First-principles data

With DFT (r2SCAN), we obtain for Mo3La on amorphous SiO2 (remark: a learned potential made the glass) an eWF of 3.263 eV and a workfunction of the detached gate metal of 2.598 eV.
Calculations on largely disordered Mg₃Nb on an amorphous Al₂O₃ substrate, with 4.5 O/nm² at the interface with r²SCAN with HSE06 band edges (remark: a learned potential made the glass; doubtful) yield a hole injection barrier of 5.233 eV.
With r²SCAN+rVV10, we obtain for the RhTe₂–ML MoSe₂ interface a rigid work of separation of 0.330 J/m2, an interlayer spacing at the contact of 3.388 Å, a WF of the contact of 5.177 eV and a vacuum level shift on adding the 2D layer of -0.343 eV.
Calculations on a β-AlGaO₃/β-Al₀.₇₅In₀.₅Ga₀.₇₅O₃ heterostructure, pseudomorphic on β-Ga₂O₃(001) with a dielectric-dependent hybrid + SOC (remark: this method failed a lab check: barrier for holes) yield a band offset VBM(β-AlGaO₃) − VBM(β-Al₀.₇₅In₀.₅Ga₀.₇₅O₃) of -0.241 eV.
With hybrid DFT (HSE06), we obtain for F as an interstitial at the interface of Ti3SiC2(0001) on 4H-SiC(0001) (3.05×10¹⁴ per cm²) (remark: a lone dopant may differ; an idealized interface; the same calculation in r2SCAN failed its lab check on Si and Ge) a relative energy of the interstitial in the interior of 4H-SiC (main interface site = 0) of 3.98 eV, an E(interstitial at interface) − E(main interface site) of 0.00 eV and an interstitial energy in the Ti₃SiC₂ interior with respect to the main interface site of 0.71 eV.
Calculations on the YRh₂(110) [Fd3̄m]/CdTe(110) [F4̄3m] interface with r²SCAN+rVV10 (remark: this method failed a lab check: work of separation) yield a separation work of 1.84 J/m2.
With HSE06 + SOC, we obtain for an AlGaAs (43.75% Al)/Ge heterostructure, pseudomorphic on GaAs(110) a band offset VBM(Al₀.₄₃₇₅Ga₀.₅₆₂₅As) − VBM(Ge) of -0.875 eV, a calculated energy gap of Al₀.₄₃₇₅Ga₀.₅₆₂₅As of 1.921 eV and a calculated energy gap of Ge of 0.711 eV.
Calculations on the c-BN(001)–LaPd₃ interface with r²SCAN with HSE06 band edges (remark: this method failed its lab check) yield an electron injection barrier of 3.61 eV and a hole injection barrier of 2.18 eV.
Calculations on an amorphous Ge₀.₆Mg₀.₄O₁.₃₇N₀.₁₅ gate dielectric on GaN with r²SCAN with hybrid band edges (remark: a learned potential made the glass; this method failed a lab check: barrier for electrons) yield a band offset CBM(Ge₀.₆Mg₀.₄O₁.₃₇N₀.₁₅) − CBM(GaN) of 1.025 eV.
With r²SCAN+rVV10, we obtain for I-42d ZnSiAs2(110) on F-43m GaP(110) (remark: not checked against measurements) a band offset VBM(ZnSiAs₂) − VBM(GaP) of 0.35 eV and a band offset CBM(ZnSiAs₂) − CBM(GaP) of -0.10 eV.
With r²SCAN+rVV10, we obtain for the Cr₂AlC(0001) [P6₃/mmc]/Ca₅P₃O₁₂F(0001) [P6₃/m] interface a shortest interatomic distance across the interface of 2.15 Å and an interface dipole of 2.13 eV.
With r²SCAN with HSE06 band edges, we obtain for the AlGaSb₂(110)–Mo₂B interface (remark: this method failed its lab check) an electron injection barrier of 0.32 eV and a hole injection barrier of 0.53 eV.
Calculations on NiTe₂(0001) [P3̄m1]/CdS(110) [F4̄3m] with r²SCAN+rVV10 with HSE06 band edges (remark: this method failed a lab check: a barrier's change between two metals on one substrate) yield an electron injection barrier of 0.58 eV and a hole injection barrier of 1.53 eV.
With r²SCAN+rVV10 with HSE06 band edges, we obtain for InSe(0001) [P6̄m2] on a SiO₂(001) [I4̄2d] substrate a band offset VBM(InSe) − VBM(SiO₂) of 3.50 eV and a band offset CBM(InSe) − CBM(SiO₂) of -3.22 eV.
Calculations on the ScAl₃N₄(010) [Cm] [wurtzite (11-20)]/ZrSiO₄(110) [I4₁/amd] interface with r²SCAN+rVV10 yield a separation work of 1.37 J/m2, a shortest interatomic distance across the interface of 1.79 Å and an interface dipole of -1.08 eV.
Calculations on the ZnWO₄(111) [P2/c]/ZrO₂(111̄) [P2₁/c] interface with r²SCAN+rVV10 yield a separation work of 1.63 J/m2, a shortest interatomic distance across the interface of 1.97 Å and an interface dipole of 0.83 eV.
Calculations on the Sn(101) [I4₁/amd]/In(101) [I4/mmm] interface with r²SCAN+rVV10 yield a separation work of 1.06 J/m2, a shortest interatomic distance across the interface of 2.94 Å and a ΔΦ (Sn relative to In) of 0.43 eV.
Calculations on Pmn21 WTe2(001) on P63mc InN(0001)A with r²SCAN+rVV10 yield a shortest interatomic distance across the interface of 2.02 Å and an interface dipole of 0.26 eV.
With r²SCAN+rVV10, we obtain for the Cu₂HgSiS₄(010) [Pmn2₁]/ThCu₂P₂(101̄1) [P3̄m1] interface a separation work of 0.74 J/m2, a shortest interatomic distance across the interface of 2.21 Å and an interface dipole of 0.71 eV.
Calculations on NbSb₂(001) [C2/m]/ThO₂(111) [Fm3̄m] with r²SCAN+rVV10 with HSE06 band edges (remark: this method failed a lab check: a barrier's change between two metals on one substrate) yield an electron injection barrier of 1.85 eV and a hole injection barrier of 4.18 eV.
With HSE06 + SOC, we obtain for a HgCdS (31.25% Hg)/CdS heterostructure, pseudomorphic on CdS(001) a band offset CBM(CdS) − CBM(Hg₀.₃₁₂₅Cd₀.₆₈₇₅S) of 0.397 eV, a band offset VBM(Hg₀.₃₁₂₅Cd₀.₆₈₇₅S) − VBM(CdS) of 0.237 eV, a calculated energy gap of Hg₀.₃₁₂₅Cd₀.₆₈₇₅S of 1.476 eV and a calculated energy gap of CdS of 2.109 eV.
With r²SCAN+rVV10, we obtain for the V₃Si(110) [Pm3̄n]/K₂S(111) [Fm3̄m] interface (remark: this method failed a lab check: work of separation) a separation work of 0.79 J/m2.
Calculations on MoSi2 on Si(001), with segregated Sc with r²SCAN with HSE06 band edges (remark: this method failed its lab check) yield an electron injection barrier of 0.51 eV and a hole injection barrier of 0.61 eV.
With r²SCAN+rVV10 with HSE06 band edges, we obtain for ZrTe(112̄0) [P6̄m2]/GaP(111)B [F4̄3m] (remark: this method failed a lab check: a barrier's change between two metals on one substrate) an electron injection barrier of 1.33 eV and a hole injection barrier of 0.88 eV.